Calculations on C at the Al position in ordered AlSb<sub>0.75</sub>As<sub>0.25</sub> (P-43m, #215) (ordered alloy) with r2SCAN+rVV10 yield a number of unpaired electrons per defect of charge +1 of 0.0, a number of unpaired electrons per defect of charge 0 of 1, a number of unpaired electrons per defect of charge -1 of 0.0 and a local magnetic moment on the C atom in charge state 0, within its PAW sphere of 0.12 Bohr magnetons.
With HSE06 on r2SCAN+rVV10 geometries, we obtain for an antiparallel bilayer of Bi2Te3 in AbCaB CbAcB stacking (sites lettered from the bottom, anions in capitals) (remark: not checked against measurements) a difference in mean electrostatic potential at the atomic sites (upper layer minus lower) of 44.0 mV.